DFT results

formula	case	functional	remark	result
one additional N atom incorporated in an amorphous Ta50Si20N30 matrix	in one cell, at the highest saddle of the easiest endless path, with nearby atoms Si 1.70, Si 1.78, Ta 2.11, Ta 2.19 Å away, without zero-point energy	PBEsol on rescaled r2SCAN geometries	not checked against measurements; exchange with the host's own atoms wasn't searched, and may be easier; for H in metallic glasses such barriers are mostly above the measured ones; a learned potential made the glass	per-atom activation energy of the permeation coefficient with N2 gas as the reference state 0.78 eV
amorphous Si3N4 with NH2 and NH surface densities of 4.3 and 4.3 nm⁻²	etch step (*N)2(*NH)Si(OH) + H2O(g) → (*N)(*NH)Si(OH)2 + *NH (H2O breaking the Si-N back bond (to *N), with a neighbouring group of the surface as the proton's relay), Si site with initial bond lengths Si-O 1.64 Å and Si-N 1.71, 1.79, 1.86 Å, breaking the 1.86 Å bond, 1.16 nm² cell	RPBE//r2SCAN+rVV10	not checked against measurements; its edge-sharing tetrahedra may be unusually reactive; one patch of a glass that a learned potential made; one site of one small amorphous model; the surface is metastable, as it has a lower form	reaction energy ΔE_r (product relative to isolated reactants) -1.32 eV
α-cristobalite SiO2(101) with 4.9 single silanols per nm²	C atom (in C5H13O2Si; bonded to 3 H and O; one of 2 alike) of the adsorbed product of the step O-H* + Si(nPr)(OMe)3 → O-Si(nPr)(OMe)2* + MeOH, coverage 0.61 per nm²	HSE06 ΔSCF on r2SCAN+rVV10 geometries	not checked against measurements; the product may have lower forms	core-level C 1s binding-energy shift (relative to C bonded to 3 H and O in gaseous Si(nPr)(OMe)3, a mean over 3 such atoms) 0.13 eV
amorphous ternary oxide containing indium and gallium in a mole ratio of 1 to 5	O atom (neighbours Ga at 1.88 Å (which has 4 O), Ga at 1.89 Å (4 O), Ga at 1.98 Å (4 O); 2.21 Å from the defect) at an O vacancy (charge +2; the missing O was bonded to 1 In and 2 Ga; nearest metals Ga at 2.1 Å, Ga at 2.4 Å, In at 2.5 Å, Ga at 3.6 Å and Ga at 3.6 Å), broadening of 1 eV, energy axis shifted so the ZnO peak matches experiment	LAK with a full core hole on r2SCAN geometries	not checked against measurements; a learned potential made the glass; includes a lasting rearrangement of the glass	O K-edge absorption intensity at the top of peak 1 of 2 (as a cross section) 1.20 Mb; σ_peak (O K-edge, 2nd of 2 peaks) 0.85 Mb